[r2SCAN, for the best-conducting or the mean polarisation] Ca2IrSiI in R3m, No. 160, wavelength: 633, thickness: 10: first plasmon energy Ep (best-conducting or mean polarisation) = 2.31 eV
[PBEsol, for the best-conducting or the mean polarisation] Ba2NbO4 in I4/mmm, No. 139, wavelength: 633, thickness: 10: first plasmon energy Ep (best-conducting or mean polarisation) = 1.77 eV
[r2SCAN+rVV10, for the best-conducting or the mean polarisation] HfTaB4 in P6/mmm, No. 191: first plasmon energy Ep (best-conducting or mean polarisation) = 23.14 eV
[r2SCAN, for the best-conducting or the mean polarisation] BaNi2P2 in I4/mmm, No. 139 (remark: above a zero of ε1 at 1.94 eV that is too damped to count): first plasmon energy Ep (best-conducting or mean polarisation) = 13.09 eV
[r2SCAN, for the best-conducting or the mean polarisation] Ba4Sb5Br2 in I4/mmm: first plasmon energy Ep (best-conducting or mean polarisation) = 2.64 eV
[r2SCAN, for the best-conducting or the mean polarisation] BaIrIn2Pb2 in Pmma, No. 51: first plasmon energy Ep (best-conducting or mean polarisation) = 11.72 eV
[r2SCAN+rVV10, for the best-conducting or the mean polarisation] SrHg6Te in Cmcm, No. 63, wavelength: 633, thickness: 10: first plasmon energy Ep (best-conducting or mean polarisation) = 10.18 eV
[r2SCAN, for the best-conducting or the mean polarisation] ZrCuSb in P63/mmc: first plasmon energy Ep (best-conducting or mean polarisation) = 16.38 eV
[r2SCAN+rVV10, for the best-conducting or the mean polarisation] α-AuSe: first plasmon energy Ep (best-conducting or mean polarisation) = 10.12 eV
[r2SCAN+rVV10, for the best-conducting or the mean polarisation] Hg4TaCl6 in Ama2: first plasmon energy Ep (best-conducting or mean polarisation) = 2.18 eV
[PBE, for the best-conducting or the mean polarisation] ScMgIn4 in P4/mmm, wavelength: 300, thickness: 10: first plasmon energy Ep (best-conducting or mean polarisation) = 11.51 eV
[PBEsol, for the best-conducting or the mean polarisation] LaPd2Si2 in I4/mmm, No. 139, wavelength: 633, thickness: 10: first plasmon energy Ep (best-conducting or mean polarisation) = 13.94 eV